According to GFN1-xTB (tight binding), trigonal SnC3Si12 in P3m1 has a formation energy referenced to the P3m1 phases of SnSi3 and CSi3 of -27.87 meV/atom.